First-principles data

| compound | case | functional | remark | result |
|---|---|---|---|---|
| clean copper (111) surface | reaction AlEt3 → C6H14Al* + H* (by C-H scission; AlEt3 = triethylaluminium), 0.88 nm² cell, gas at 10 Pa | transition-state theory on rev-vdW-DF2//r²SCAN+rVV10 | this method missed its lab check on sticking probabilities; assumes that the H is carried off; crowded by its periodic images | log10 of the net rate per site in s⁻¹, ignoring competing reactions (150 °C) 1.5; log10 of the net rate per site in s⁻¹, ignoring competing reactions (250 °C) 1.0; log10 of the net rate per site in s⁻¹, ignoring competing reactions (350 °C) 0.7; log10 of the net rate per site in s⁻¹, ignoring competing reactions (450 °C) 0.5 |
| amorphous Al2O3 with 7.2 OH per nm² | reaction O-H* + Mo(PhEt)2 → O-Mo(PhEt)(PhEt·H)* (Mo(PhEt)2 = bis(ethylbenzene)molybdenum) at a full inhibitor layer of bis(dimethylamino)dimethylsilane (bound by SiMe2(NMe2)2 + H* → SiC4H12N* + C2H7N; 1.8 per nm²), less one molecule per cell,, 1.11 nm² cell, gas at 10 Pa | transition-state theory on r²SCAN+rVV10 | not checked against measurements; an unconfirmed saddle; crowded by its periodic images; one patch of a glass that a learned potential made; the product can fall back, so it assumes a further step that takes 1 s; the slab has a lower form; with estimated vibrations | log10 of the net rate per site in s⁻¹, ignoring competing reactions (150 °C) -15.9; log10 of the net rate per site in s⁻¹, ignoring competing reactions (250 °C) -15.5; log10 of the net rate per site in s⁻¹, ignoring competing reactions (350 °C) -15.6 |